{"formula": "epsilon1-copper germanide", "case": "(001) biaxial strain, ε∥ = +1.5%, ε⊥ = 0", "xc": "PBEsol", "density of states within about 0.2 eV of the Fermi energy [states/eV per atom]": 0.277, "strain energy [meV/atom]": 5.254, "mean in-plane stress σ∥ (positive = tensile) [GPa]": 4.461}
{"formula": "tetragonal SrFeIrP2", "sg": "I-4m2", "xc": "r2SCAN", "density of states within about 0.2 eV of the Fermi energy [states/eV per atom]": 0.373}
{"formula": "orthorhombic Ba2Ir2Zn", "sg": "Immm", "xc": "TM", "density of states within about 0.2 eV of the Fermi energy [states/eV per atom]": 0.771}
{"formula": "cubic TiTaMo2", "sg": "F-43m", "xc": "TPSS", "density of states within about 0.2 eV of the Fermi energy [states/eV per atom]": 1.105, "mean Fermi speed [10⁵ m/s]": 5.158}